BeCdSnPbAs4 [C2] by LAK (remark: doubtful: it includes the strain energy of another functional's geometry) -> mixing enthalpy with respect to I-4 BeCdSn2As4 and I-4 BeCdPb2As4 8.248 meV/atom